CoNiRuSi6 (Imm2); revPBE (remark: doubtful: it includes the strain energy of another functional's geometry); enthalpy of formation: -0.34 eV atom⁻¹